Simulation summary

r²SCAN run on europium stannate (Eu2Sn2O7) [Fd-3m, No. 227] finished: zz component of the Sn electric-field-gradient tensor in its principal axis system = 8.22 ×10²¹ V/m², electric field gradient asymmetry η at the tin nucleus = 0.00
r²SCAN run on Al4AuMgGe2 [R-3m, No. 166] finished: zz component of the Mg electric-field-gradient tensor in its principal axis system = 0.18 ×10²¹ V/m², electric field gradient asymmetry η at the magnesium nucleus = 0.00, Mg quadrupolar coupling constant C_Q (absolute value) = 0.863 MHz, highest pure quadrupole resonance frequency of magnesium = 0.259 MHz, zz component of the Ge electric-field-gradient tensor in its principal axis system = 0.92 ×10²¹ V/m², electric field gradient asymmetry η at the germanium nucleus = 0.00